Formula	Space group	System	Method	Remark	E_f [eV]
defect chalcopyrite zinc indium selenide	-	neutral In-site vacancy (VIn) (site 1 of 2), pure-element reservoirs, 35-atom supercell	SevenNet-0 (machine-learned potential)	doubtful	3.28
Zr3Cu2Zn	Fd-3m	neutral O interstitial (O_i), pure-element reservoirs, 24-atom supercell	DFT (PBEsol)	-	-6.39
NbSiC2	P63mc	neutral C-on-Si antisite, 32-atom cell, from the pure elements	DFT (LDA)	-	4.32
zinc-blende gallium antimonide	F-43m	neutral antisite Ga on the Sb sublattice (GaSb), Ga-rich limit, 32-atom supercell	DFT (LDA)	doubtful: it includes the strain energy of another functional's geometry	0.52
Ge3Si3N8	R3	neutral antisite Ge on the Si sublattice (GeSi), pure-element reservoirs, 28-atom supercell	SevenNet-0 (machine-learned potential)	-	2.23
corundum-type gallia	-	neutral O-site vacancy (VO), Ga-rich limit, 40-atom supercell	PET-OMat-S (machine-learned potential)	-	1.57
Na6S5O	P31m	neutral S-site vacancy (VS) (site 2 of 3), pure-element reservoirs, 36-atom supercell	PET-OMat-S (machine-learned potential)	-	0.55
MnS (manganese monosulfide)	R-3m	neutral S self-interstitial (S_i), S-rich limit, 28-atom supercell	SevenNet-0 (machine-learned potential)	doubtful	1.79